Calculated properties

PbSi₅C₅Sn (space group P3, No. 143) | DFT-PBE | electron effective mass 0.33 m_e